amorphous SiO2 with a methylated surface, used as a model of SiOCH, having 2.8 Si-CH3 and 1.4 OH per square nanometer, reaction O-H* + Mo(cht)(CO)3 → O-Mo(CO)3(cht·H)* (Mo(cht)(CO)3 = tricarbonyl(cycloheptatriene)molybdenum), 10 Pa gas pressure, 1.45 nm² cell by transition-state theory on r²SCAN+rVV10 (remark: this method missed its lab check on sticking probabilities; a lower path may exist; a structure isn't fully relaxed; one patch of a glass that a learned potential made; the slab may have a lower form) => Arrhenius activation energy of the reaction from the adsorbed state (250 °C) 0.75 eV, log10 of the prefactor of the reaction from the adsorbed state in s⁻¹ (250 °C) 11.9, log10 of the rate constant of the reaction from the adsorbed state in s⁻¹ (250 °C) 4.7, log10 of the reverse rate constant in s⁻¹ (250 °C) 7.0, log10 of the forward rate per site in s⁻¹, ignoring the reverse reaction (250 °C) -2.8
OH-terminated amorphous Al2O3 (7.2 OH nm⁻²), reaction C4H12NOSi* + H2O → C4H13NOSi + OH* at a full inhibitor layer of bis(dimethylamino)dimethylsilane (bound by SiMe2(NMe2)2 + H* → SiC4H12N* + C2H7N; 1.8 per nm²), 10 Pa gas pressure, 1.11 nm² cell by transition-state theory on rev-vdW-DF2//r²SCAN+rVV10 (remark: r2SCAN+rVV10 missed its lab check on layers' densities and losses; one patch of a glass that a learned potential made; the slab has a lower form) => Arrhenius activation energy of the reaction from the adsorbed state (250 °C) 1.06 eV, log10 of the rate constant of the reaction from the adsorbed state in s⁻¹ (250 °C) 2.7, log10 of the reaction probability per collision (250 °C) -8.6